First-principles data

Calculations on Sc2LaAlO6 (R3) with LDA yield a hole mass (harmonic mean over directions) of 2.059 m_e.